DFT results

r2SCAN + T-matrix predicts that Er on Al's site in α-Al2O3 in R-3c (neutral) (remark: not checked against measurements) has a phonon-scattering resonance frequency f_res of 3.0 THz.
HSE06 (partly with r2SCAN force constants) + T-matrix predicts that a substitutional Se dopant (Se_Si) in Si (charge +1, 1 unpaired electron) (remark: not checked against measurements; leaves out scattering by the defect's spin or reorientation; from a small supercell, whose images affect the defect strongly) has a phonon-scattering resonance frequency f_res of 3.0 THz.
HSE06 (partly with r2SCAN force constants) + T-matrix predicts that a Mo-for-Si substitution (Mo_Si) in 3C-SiC (neutral, 2 unpaired electrons) (remark: not checked against measurements; leaves out scattering by the defect's spin or reorientation; from a small supercell, whose images affect the defect strongly) has a phonon-scattering resonance frequency f_res of 4.3 THz.
PBEsol (partly with r2SCAN force constants) + T-matrix gives an Al-for-Ga substitution (Al_Ga) in GaN (neutral) (remark: not checked against measurements) a phonon-scattering resonance frequency f_res of 7.3 THz.
PBEsol (partly with r2SCAN force constants) + T-matrix predicts that a P-for-O substitution (P_O) in MgO (charge -1) (remark: not checked against measurements; the defect's scattering is probably a little low; a weak resonance can come from the cell's size) has a phonon-scattering resonance frequency f_res of 5.5 THz.
HSE06 (partly with r2SCAN force constants) + T-matrix predicts that V on C's site in C in Fd-3m (charge +1, V relaxed off the site) (remark: not checked against measurements; from a small supercell, whose images affect the defect strongly) has a phonon-scattering resonance frequency f_res of 9.1 THz.
r2SCAN + T-matrix predicts that V on Zn's site in ZnInGaO4 in R3m (ordered model, charge +3) (remark: not checked against measurements; the defect's scattering is probably a little low; a weak resonance can come from the cell's size; the real, disordered material conducts heat much less well) has a phonon-scattering resonance frequency f_res of 2.0 THz.
PBEsol (partly with r2SCAN force constants) + T-matrix gives an In-for-Al substitution (In_Al) in AlN (neutral) (remark: not checked against measurements) a phonon-scattering resonance frequency f_res of 3.7 THz.